Within r²SCAN+rVV10, rhombohedral calcium hexafluoroplatinate (CaPtF$_6$) [R-3] is found to have a formation energy from the elements of -2.60 eV per atom.

Within DFT-r2SCAN, a (1 1 0) slab of cubic Hg$_{27}$SeS$_{26}$ [F-43m] is found to have an E$_{surf}$ of 0.23 J/m2.

Within the study of a defect (r²SCAN, against HSE06's band edges), Cu on Pb's site in PbZrO3 [Pbam] is found to have a defect formation enthalpy at mid-gap E$_F$ under the growth conditions most favourable to the defect of 1.05 eV.

Bi2OF4 [C2/c] was studied in DFT-r2SCAN, where its density equals 8.61 g/cc, its signed distance to the hull of all other phases (positive above) equals 0 meV/atom and its cohesive energy equals 3.90 eV per atom.

rhombohedral AlCdAsSe [R3m] was studied in r²SCAN+rVV10, where its shear elastic modulus equals 28 GPa and its elastic modulus equals 73 GPa.

Within DFT-r2SCAN, LiNi3O4 [P-1] is found to have an elongation ratio of the Wulff shape of 1.13, a flatness of the Wulff construction of 1.05, a dominant facet family's share of the equilibrium crystal shape (ECS) area of 34 %, a weighted surface energy of the Wulff shape of 0.987 J/m2, a formation energy E$_f$ of 5 nm NPs of -1.272 eV per atom and an ECS sphericity of 0.82.

Within the study of a defect (r²SCAN, against HSE06's band edges), a S interstitial defect (S$_{\mathrm{i}}$) in tetragonal ZnCdSi$_2$P$_4$ [I-4] is found to have a defect formation enthalpy at mid-gap E$_F$ under the growth conditions most favourable to the defect of 2.78 eV and an energy to form the interstitial from its elemental reservoir at a mid-gap Fermi level of 1.82 eV.

hexagonal Ga$_4$SiC$_4$ [P6$_3$mc] was studied in r²SCAN+rVV10, where its net spin moment equals 0.00 μB per atom.

Within DFT-r2SCAN, a Fe interstitial defect (Fe$_{\mathrm{i}}$) in monoclinic Ni$_8$La$_{15}$O$_{32}$ [Cm] (remark: with the framework broken) is found to have a single-atom iron binding energy in the host of 1.34 eV.

monoclinic Co$_3$O$_2$F$_4$ [P2$_1$/c] (start: r²SCAN) was studied in DFT (r²SCAN), where its band gap of the r2SCAN starting point for G0W0 equals 0.44 eV.

monoclinic YSb$_3$Se$_6$ [P2$_1$/m] was studied in DFT-HSE06, where its calculated band gap equals 1.02 eV.

Within r²SCAN+rVV10, KNa2GdBr6 [R3] is found to have a calculated band gap of 3.58 eV.

cubic AgCu$_4$Zr [F-43m] was studied in r²SCAN+rVV10, where its compression modulus equals 158 GPa.

σ-Ni2P2O7 [P21/c] was studied in r²SCAN+U, where its maximum local moment m$_{max}$ equals 1.74 μB, its saturation magnetisation μ_0M_s equals 0.00 T and its energy advantage of parallel spin alignment over the best alternative arrangement equals -3 meV per magnetic atom.

triclinic ZrHf$_3$O$_8$ [P1] was studied in DFT-HSE06, where its calculated direct gap E$_g$^dir equals 6.06 eV.

cubic Ru$_2$Tl$_2$O$_7$ [Fd-3m] was studied in DFT-r2SCAN, where its formation energy from the elements equals -1.04 eV per atom.

Within DFT-HSE06, SbTeS2 [P1] is found to have a calculated band gap of 1.12 eV.

A (11-22) slab of trigonal Ti$_2$CrO$_6$ [P-31m] was studied in r²SCAN+U+rVV10, where its E$_{surf}$ equals 1.05 J/m2.

Within r²SCAN+rVV10, monoclinic copper diphosphide (CuP$_2$) [P2$_1$/c] is found to have a shear elastic modulus of 60 GPa and an elastic modulus of 151 GPa.

Within DFT-r2SCAN, tetragonal CuHfSi [I4/mmm] is found to have a mean E$_{vac}$ for a set of vacancies of 2.47 eV.

Within r²SCAN+rVV10, orthorhombic InAsTe$_3$ [Pnma] is found to have a density of 6.04 g/cc, a signed distance to the hull of all other phases (positive above) of 66 meV/atom and a cohesive energy of 2.80 eV per atom.

Within DFT-r2SCAN, titanium aluminum carbide 312 MAX phase (remark: metallic, and in good metals electrons carry most of the heat) is found to have a carrier thermal conductivity at 300 K according to the Wiedemann–Franz law of 43.00 W m⁻¹ K⁻¹, a Debye velocity v$_D$ of 6.27 km s⁻¹, a maximum speed of sound in any direction of 9.43 km s⁻¹, a slowest speed of sound in any crystal direction of 5.50 km s⁻¹, an acoustic impedance Z (polycrystal) of 38.6 MRayl and a κ$_{min}$ (Cahill, 300 K) of 1.48 W m⁻¹ K⁻¹.

Within a fit to the RPA's screening (on r²SCAN's bands), Bi2SiO5 [Cmc21] is found to have a screening parameter μ of 1.35 Å⁻¹.

CaLa4Si3O13 [P63] was studied in a fit to the RPA's screening (on r²SCAN's bands), where its screening parameter μ equals 1.40 Å⁻¹.